Simulation summary

1. tetragonal CuAuNi2 (#119), neutral gold-on-nickel antisite defect (Au(Ni)) (site 1 of 2), relative to the pure elements, supercell of 32 atoms: N12 (remark: doubtful: it includes the strain energy of another functional's geometry) defect formation enthalpy ΔHf 0.2 eV
2. NaTmS2 (R-3m), (11-20) surface, 3.9 Å film: r²SCAN ionization potential 5.9 eV
3. monoclinic VNbO5 (#11): r2SCAN+rVV10 (remark: doubtful: it includes the strain energy of another functional's geometry) mixing enthalpy with respect to P21/m V2O5 and P21/m Nb2O5 36.37 meV atom⁻¹
4. Sc2CdSe4 (I41/amd), Ca substituting for Sc, 1 in 8: GGA-PBEsol calculated width of the largest electronic gap close to EF 0.419 eV, calculated electronic gap between occupied and empty levels 0.000 eV
5. rhombohedral Al3Pd4Zr (#166): r²SCAN D(E) averaged from about 0.2 eV below to about 0.2 eV above EF 0.540 states/eV per atom
6. tetragonal Al5ZnS8 (#119), neutral zinc-on-sulfur antisite defect (Zn(S)) (next to 3 Al and 1 Zn), 28-atom supercell: DFT-LDA D(E) averaged from about 0.4 eV below to about 0.4 eV above EF 0.190 states/eV per atom
7. tetragonal HfGeO4 (#141), gallium-for-germanium substitution (Ga(Ge)), 1/8 substitution: HSE calculated width of the largest electronic gap close to EF 5.546 eV, calculated electronic gap between occupied and empty levels 0.268 eV, cell spin magnetic moment 1 μ_B, maximum site-projected spin moment 0.203 μ_B
8. AuAgCuIn (P3m1): r²SCAN mean atomic volume 17 Å³ per atom
9. tetragonal Cu4MnSc5(110) surface (#123), film 9.0 angstroms in thickness: GGA-PBEsol average nearest-neighbor distance ⟨dNN⟩ 2.611 Å, slab thickness between the outermost nuclei 7.037 Å, shortest interatomic distance 2.531 Å
10. Ca3LaAu4 (Im-3m), neutral Au vacancy, 32-atom cell: r²SCAN D(E) averaged from about 0.4 eV below to about 0.4 eV above EF 0.654 states/eV per atom
11. Pd2LaMgGe2, (10-10)-cut slab, around 8 Å in thickness, indices relative to the ordered structure's axes, outermost Pd exchanged for Pt: HISS+SOC (remark: doubtful) workfunction 3.8 eV
12. cubic KCsSiH6(110) surface (#216), film 11.4 angstroms in thickness: HSE calculated minimum vertical band gap 3.190 eV